Simulation summary

DFT-PBEsol run on MgTiRhGa [No. 216] finished: static εr = 39.7
PET-OMat-S+D3(BJ) (machine-learned potential) run on KZnAuSe2 [No. 67] finished: formation enthalpy = -0.66 eV per atom